DFT results

crystal & space group & method & result \\
\hline
Ge2TeI2 & P-3m1, No. 164 & r2SCAN+rVV10 & lowest optical vibration at Γ -33 cm⁻¹; highest vibration at Γ, with the longitudinal shift 178 cm⁻¹ \\
β-Hg(IO3)2 & - & r2SCAN+rVV10 & lowest optical vibration at Γ 12 cm⁻¹; highest vibration at Γ, with the longitudinal shift 819 cm⁻¹ \\
CaBeC & Pnma, No. 62 & r2SCAN+rVV10 & lowest optical vibration at Γ 26 cm⁻¹; highest vibration at Γ, with the longitudinal shift 862 cm⁻¹ \\
Na2S & P63mc, No. 186 & r2SCAN+rVV10 & lowest optical vibration at Γ 93 cm⁻¹; highest vibration at Γ, with the longitudinal shift 320 cm⁻¹; mean frequency of the polar vibrations 151 cm⁻¹ \\
β-BaZr(PO4)2 & - & r2SCAN+rVV10 & lowest optical vibration at Γ -72 cm⁻¹; highest vibration at Γ, with the longitudinal shift 1213 cm⁻¹ \\
NaBa3Cl7 & P63 & r2SCAN+rVV10 & lowest optical vibration at Γ 41 cm⁻¹; highest vibration at Γ, with the longitudinal shift 284 cm⁻¹; mean frequency of the polar vibrations 110 cm⁻¹ \\
Bi2GeTe4 & R-3m, No. 166 & r2SCAN+rVV10 & lowest optical vibration at Γ 30 cm⁻¹; highest vibration at Γ, with the longitudinal shift 155 cm⁻¹; mean frequency of the polar vibrations 31 cm⁻¹ \\
RbKI2Br4 & P2/m, No. 10 & r2SCAN+rVV10 & lowest optical vibration at Γ 31 cm⁻¹; highest vibration at Γ, with the longitudinal shift 203 cm⁻¹ \\